DFT (LDA) predicts that antiperovskite Co₃MgC has a formation energy of -0.1 eV per atom.
DFT-PBEsol gives Cd₇S₅Se₂ [#160] a formation energy of -0.6 eV per atom.